{"compound": "Ru2TbB2", "space_group": "I4/mmm, no. 139", "method": "HSE06", "remark": "without LO-TO splitting", "maximum zone-center phonon frequency (no LO-TO splitting) [cm^-1]": 586}
{"compound": "Al4Se3S3", "space_group": "Cm", "method": "PBEsol+D3", "remark": "doubtful: it includes the strain energy of another functional's geometry", "mixing energy relative to Al2Se3 and Al2S3 in the P3m1 structure [meV/atom]": 10.37}